DFT results

| Formula | System | Functional | Height of H above the clean surface's top atoms [Å] | Distance from H to the nearest Mo [Å] | Bader charge of H [e] |
|---|---|---|---|---|---|
| atomic H on the Mo/Si-terminated tetragonal MoSi2(110) surface | 1.9 H atoms/nm², most stable site | rev-vdW-DF2 | 1.71 | 1.76 | -0.33 |